gaseous SbCl2(NEt2)
functional: PBE0-D3(BJ)
molecular dipole moment: 3.70 D
highest occupied molecular orbital eigenvalue, ε_HOMO: -6.85 eV
theoretical HOMO-LUMO energy gap: 5.45 eV
ZPVE: 370.5 kJ/mol
standard molar entropy at 298 K: 467 J/(mol K)
calculated harmonic wavenumber of the strongest IR absorption band: 334 cm-1

an isolated pair of neutral Br and W atoms, lowest electronic state found, positive if the W end is positive
functional: scalar-relativistic r2SCAN
electric dipole moment at an internuclear distance of 0.8 Å: -2.91 D
electric dipole moment at an internuclear distance of 0.9 Å: -2.21 D
electric dipole moment at an internuclear distance of 1 Å: -1.50 D
electric dipole moment at an internuclear distance of 1.1 Å: -2.20 D
electric dipole moment at an internuclear distance of 1.2 Å: -1.24 D
electric dipole moment at an internuclear distance of 1.3 Å: -0.69 D

an isolated pair of neutral O and Ar atoms, lowest electronic state found, positive if the Ar end is positive
functional: scalar-relativistic r2SCAN
electric dipole moment at an internuclear distance of 0.35 Å: 0.66 D
electric dipole moment at an internuclear distance of 0.4 Å: 1.43 D
electric dipole moment at an internuclear distance of 0.45 Å: -0.31 D
electric dipole moment at an internuclear distance of 0.5 Å: -2.01 D
electric dipole moment at an internuclear distance of 0.6 Å: -3.40 D
electric dipole moment at an internuclear distance of 0.7 Å: -3.28 D

gaseous OAc, name: the neutral radical of the acetato ligand
functional: ωB97M-V without VV10//ωB97X-D3(BJ)
electric dipole moment: 3.38 D

gaseous HfCl2(NH2), name: amidodichlorohafnium
functional: ωB97M-V without VV10//ωB97X-D3(BJ)
electric dipole moment: 2.45 D

isolated system of one neutral gallium atom and one neutral rhodium atom, lowest electronic state found, positive when Rh carries the partial positive charge
functional: scalar-relativistic r2SCAN
electric dipole moment at an internuclear distance of 0.3 Å: -1.79 D
electric dipole moment at an internuclear distance of 0.35 Å: -0.39 D
electric dipole moment at an internuclear distance of 0.4 Å: 0.03 D
electric dipole moment at an internuclear distance of 0.45 Å: 1.29 D
electric dipole moment at an internuclear distance of 0.5 Å: -2.04 D
electric dipole moment at an internuclear distance of 0.6 Å: -1.11 D

gaseous Rh(Me-amd)(CO)2, Me-amd: N,N'-dimethylacetamidinate
functional: ωB97X-D3(BJ)
electric dipole moment: 3.68 D

an isolated pair of neutral Ca and Cd atoms, lowest electronic state found, positive if the Cd end is positive
functional: scalar-relativistic r2SCAN
electric dipole moment at an internuclear distance of 2 Å: -1.70 D
electric dipole moment at an internuclear distance of 2.2 Å: -1.73 D
electric dipole moment at an internuclear distance of 2.4 Å: -1.91 D
electric dipole moment at an internuclear distance of 2.6 Å: 0.97 D
electric dipole moment at an internuclear distance of 2.8 Å: 0.69 D
electric dipole moment at an internuclear distance of 3 Å: 0.43 D